DFT results

We ran GGA-PBEsol on a substitutional yttrium impurity at the lutetium site (YLu) in NaCl-type lutetium monoselenide (site fraction 1/16) and found that its DOS within ~0.4 eV of E$_{F}$ is 0.496 states/eV per atom. When the (100) surface of YSc2InN4 (I-4m2) (11.6 Å film) is calculated with HSEsol, the electron affinity (EA) is 2.40 eV. When a neutral iron antisite on the tin site (FeSn) in Heusler Ru$_{2}$FeSn (32-atom simulation cell) is calculated with GGA-PBEsol, the mean outward relaxation of the nearest neighbours around the defect is -0.102 Å and the maximum change in position of a host atom is 0.102 Å. We ran PBEsol+D3(BJ) on a substitutional antimony impurity at the silicon site (SbSi) in cubic ordered Sn$_{0.875}$Si$_{0.125}$ (P-43m) (site fraction 1/4) (remark: doubtful: it includes the strain energy of another functional's geometry) and found that its substitution energy is -0.01 eV. We ran HSE06@PBE on the wurtzite aluminum antimonide(10-10) surface (11.4 Å thick film) and found that its electron affinity (EA) is 3.55 eV. When AlSb (zincblende, F-43m) is measured, the electron affinity is 3.65 eV. We ran HSE06@PBE on the (11-20) surface of SnSi3 (R3m) (8.1 Å film, hydrogen-capped) and found that its calculated E$_{gap}$ is 1.76 eV. When the (010) surface of SnSiO4 (Pc) (10.7 Å film) is calculated with GGA-PBEsol, the surface formation energy is 0.75 J m⁻². We ran GGA-PBE on Pt2Mo-type VNi2 (Immm) (remark: doubtful: it includes the strain energy of another functional's geometry) and found that its enthalpy of formation is -0.23 eV per atom. We ran GGA-PBE on tetragonal LiCaZr$_{2}$Pt$_{12}$ (I4/mmm) and found that its DOS within ~0.4 eV of E$_{F}$ is 0.690 states/eV per atom and its excess enthalpy over a mechanical mixture of P4/mmm CaZrPt$_{6}$ and P4/mmm LiZrPt$_{6}$ is 16.32 meV/atom. We ran GGA-PBEsol on cubic Y$_{3}$AlN$_{4}$ (P-43m) and found that its cell volume per atom is 15.8 A^3/atom. When the (100) surface of BaCdAsF (P4/nmm) (4.4 Å film) is calculated with rSCAN (remark: doubtful: it includes the strain energy of another functional's geometry), the surface formation energy is 0.63 J m⁻². When a (110)-oriented film of HfZrZn (approximately 9 Å thick, with Ag on the outermost Zn sites) is calculated with DFT-LDA, the DOS within ~0.2 eV of E$_{F}$ is 1.081 states/eV per atom.